Calculated properties

Formula	Space group	Case	Theory	Remark	Result	observed
LaO2	Immm	Zr_La defect, 1 in 10	r2SCAN+D3(BJ)-ATM	-	net spin moment of the cell 1 μB; largest spin moment on one atom 0.336 μB	-
V2Al3	P4/m	Ge_Al defect (next to 6 Al and 6 V), 1 in 18	HSE06	-	density of states within about 0.4 eV of the Fermi level 0.436 states/eV per atom	-
BaPbTa15O32	R3	-	r2SCAN	doubtful: the cell and its end members may not have kept one structure	energy of mixing from Ba2Ta15O32 and Pb2Ta15O32 in the R-3 structure 1.194 meV/atom	-
Co2PtNi2	C2/m	(001) surface, 4.0 Å film	PET-OMat-S (machine-learned potential)	-	surface energy 2.51 J/m²	-
Pt2Cu	-	(0001)-oriented film, about 13 Å thick	PBEsol+SOC	-	density of states within about 0.2 eV of the Fermi level 0.991 states/eV per atom	-
Sc6BiO12	R-3	(10-11) slab, 11.9 Å film	SG4	-	work function 6.30 eV	-
CoNiCu	P4mm	(110) slab, 6.9 Å film	HSE06	-	calculated band gap 0.00 eV	-
γ-Nb4N3	I4/mmm	Al_Nb defect (5-fold site), 1 in 20	r2SCAN+SOC	-	density of states within about 0.4 eV of the Fermi level 0.379 states/eV per atom	-
Hf2VN3	P-3m1	(10-10) slab, 10.8 Å film	HSE06	doubtful	work function 3.57 eV	-
CeSi2	I4_1/amd	-	r2SCAN	-	lattice constant a 4.098 Å; lattice constant c 14.12 Å	a = 4.192 Å (ThSi2 type, 298 K)
CrPd9Ag2	P4/mmm	Fe_Cr defect, 1 in 4	PBEsol	not the ground state	substitution energy -0.05 eV	-
HfMoGe	Pnma	(001) slab, 12.4 Å film	HSE06	-	work function 4.40 eV	-
Zr2TaWC4	P2/m	Mo substituting for Ta, 1 in 4	MACE-MPA-0 (machine-learned potential)	-	substitution energy 1.58 eV	-
CuNiAl12	R-3	-	HSE06	doubtful: it includes the strain energy of another functional's geometry	energy of mixing from NiAl6 and CuAl6 in the R-3 structure -0.829 meV/atom	-
SbTeBr	P3m1	-	rVV10	-	calculated smallest direct gap 0.570 eV	-
rhombohedral KNbO3	R3m	As_O defect, 1 in 21	r2SCAN	-	net spin moment of the cell 1 μB; largest spin moment on one atom 0.450 μB	-
Cr3Si-type Nb3Al	-	Fe_Nb defect, 1 in 24	BLYP	-	density of states within about 0.4 eV of the Fermi level 1.211 states/eV per atom	-
Zr4SnSe5Te5	P3m1	neutral V_Se defect (site 1 of 5), 45-atom cell	HISS	-	density of states within about 0.4 eV of the Fermi level 0.241 states/eV per atom	-
Mg2YAg	F-43m	(110) surface, 12.4 Å film	r2SCAN	-	density of states within about 0.2 eV of the Fermi level 0.712 states/eV per atom	-
MgNiSi	P4/nmm	(100) surface, 3.8 Å film	PBEsol	-	density of states within about 0.2 eV of the Fermi level 0.637 states/eV per atom	-
ZrNiGe	P6_3mc	(10-10) slab, 10.6 Å film	r2SCAN	-	surface energy 2.35 J/m²	-
PtNb2Se6	C2/m	neutral O_i defect, 27-atom cell	PBEsol	-	density of states within about 0.4 eV of the Fermi level 0.243 states/eV per atom	-
Zr4Au4Al3Ga	P-43m	-	HSE06	-	elastic Debye temperature 321.5 K	-
MnIr8	I4/mmm	-	PBEsol	-	density of states within about 0.4 eV of the Fermi level 0.873 states/eV per atom; spin polarisation near the Fermi level 5.34 %; largest spin moment on one atom 2.051 μB	-
InGa2PSb2	Cm	(010) slab, 4.2 Å film	PET-OMAD-S (machine-learned potential)	-	surface energy 0.45 J/m²	-
Cu2SiS3	Imm2	(100) surface, 10.9 Å film	HISS	-	electron affinity 4.36 eV	-
LiFeAl2O6	C2/m	(010) slab, 12.6 Å film	r2SCAN+rVV10	not the ground state	largest spin moment on one atom 2.544 μB	-
BeCdZn2S4	Cm	P substituting for S (site 1 of 8), 1 in 16	r2SCAN+rVV10	doubtful: the moment doesn't fit the electron count, so bands are partly filled on this k-mesh	net spin moment of the cell 0.778 μB; largest spin moment on one atom 0.267 μB	-
CaSc4Se5	C2/m	-	PBEsol	-	lattice constant a 12.86 Å; lattice constant b 3.866 Å; lattice constant c 9.488 Å	-
CaCu3Si4O12	Im-3	-	MACE-MPA-0 (machine-learned potential)	-	bulk modulus 247 GPa	-
SrAuBi	P6_3mc	(11-20) slab, 9.6 Å film	HSE06	-	electron affinity 3.34 eV	-
Bi3Sb3S2Te7	P1	-	r2SCAN+D3(BJ)	-	calculated band gap 0.83 eV	-